Compound & Space group & Case & expt. & Functional & Remark & Result \\
\hline
rhodium nickel phosphide (RhNiP) & P31m & S$_{P}$ (3-fold site), substitution level 1/9 & - & HISS & - & density of states N(E) averaged over approximately E$_F$ ± 0.4 eV 0.209 states/eV per atom \\
Zr2Co2Al & Immm & (010) surface, 15.6 Å film & - & EAM (force field) & - & surface energy σ 1.5 J/m2 \\
V$_7$Co$_6$ intermetallic & R-3m & (10-11)-oriented surface, 11.9 Å slab & - & vdW-DF2 & - & electron work function 4.7 eV \\
Ti$_3$Pt intermetallic & Pm-3n & - & - & r2SCAN-L & - & density of states N(E) averaged over approximately E$_F$ ± 0.4 eV 1.263 states/eV per atom \\
Pd$_2$CuSn intermetallic & Fm-3m & - & - & DFT-r2SCAN & - & atomic volume 15 Å3/atom \\
wurtsalt ZnZrN$_2$ (11-20) surface & - & 4.9 Å slab & - & DFT (LDA) & - & VBM depth below vacuum 4.5 eV \\
Ru4Rh3Ni & P-6m2 & - & - & DFT-r2SCAN & - & a-axis length 2.696 Å; lattice parameter c 16.88 Å; mass per unit volume 12.06 g/cc; mean nearest-neighbour distance 2.594 Å; minimum atomic pair distance r$_{min}$ 2.565 Å \\
ZnInGa intermetallic & - & (001)-oriented film, around 12 Å in thickness, indices relative to the ordered structure's axes, outermost Ga exchanged for Cd & - & HSE03 & - & theoretical band gap 0.0 eV \\
SrZrGeO$_5$ & C2/c & Bi$_{Zr}$, substitution level 1/4 & - & DFT-HSE06 & - & ΔE$_{sub}$ 8.8 eV \\
In$_3$BiSSeTe$_4$ & Cm & - & - & r2SCAN+D3(BJ) & - & formation enthalpy -0.4 eV/atom \\
ZnYInGeN$_4$ & C2 & - & - & DFT-HSE06 & doubtful: it includes the strain energy of another functional's geometry & energy of mixing ΔE$_{mix}$ (reference states: ZnY$_2$GeN$_4$ and ZnIn$_2$GeN$_4$, both in space group I-42m) -17.18 meV per atom \\
niobium palladium silicide (Nb$_2$PdSi$_2$) & P4/mbm & (101)-oriented surface, 12.7 Å slab & - & DFT-PBEsol & - & density of states N(E) averaged over approximately E$_F$ ± 0.2 eV 0.620 states/eV per atom \\
rock-salt InAs (110) surface & - & 16.0 Å slab & InAs (F-43m): work function = 4.9 eV (single crystal, (110) face, cleaved facet) & v2-sregTM & - & electron work function 4.7 eV \\
niobium sulfide (Nb$_2$S) & P4/nmm & - & - & DFT (LDA) & - & density of states N(E) averaged over approximately E$_F$ ± 0.2 eV 0.673 states/eV per atom \\
copper cadmium indium oxide (CuCd$_6$InO$_8$) & P-42m & neutral Li$_{i}$, 32-atom host supercell, chemical potentials taken from the elemental phases & - & DFT-PBEsol & - & defect formation enthalpy ΔH$_f$ -1.9 eV \\
Li$_2$SiTeO$_6$ & R3 & - & - & DFT-HSE06 & - & theoretical widest band gap in the vicinity of the Fermi level 5.561 eV; theoretical electronic gap between occupied and empty levels 5.561 eV \\